{"compound": "Co5IrPt6", "space_group": "Immm", "method": "DFT-r2SCAN", "magnitude of the Co spin magnetic moment with spin-orbit coupling [μB]": 2.21, "magnitude of the Ir spin magnetic moment with spin-orbit coupling [μB]": 0.67, "magnitude of the Pt spin magnetic moment with spin-orbit coupling [μB]": 0.36, "net spin moment with SOC [μB per formula unit]": 13.20}
{"compound": "triclinic W₂OF₈", "space_group": "#1", "method": "r2SCAN+U+rVV10", "oxygen electric field gradient (Vzz) [×10²¹ V/m²]": 5.51, "asymmetry parameter of the electric field gradient at O": 0.65, "absolute value of the nuclear quadrupole coupling constant of oxygen [MHz]": 3.41, "highest pure quadrupole resonance frequency of oxygen [MHz]": 0.957}
{"compound": "triclinic C₁₇H₁₃BF₂N₂O", "space_group": "#2", "method": "r2SCAN+rVV10 shifted to the HSE06 gap", "static refractive index n(0)": 1.97, "optical dielectric constant": 3.86, "refractive index at a wavelength of 589 nm": 2.26, "long-wavelength birefringence": 0.863, "birefringence at 589 nm": 1.463, "direct absorption edge (α = 1 μm⁻¹) [eV]": 2.51}
{"compound": "Y2ScB6", "space_group": "Pbam", "method": "DFT-r2SCAN", "scandium electric field gradient (Vzz) [×10²¹ V/m²]": -2.31, "asymmetry parameter of the electric field gradient at Sc": 0.56, "absolute value of the nuclear quadrupole coupling constant of scandium [MHz]": 12.3, "highest pure quadrupole resonance frequency of scandium [MHz]": 2.55}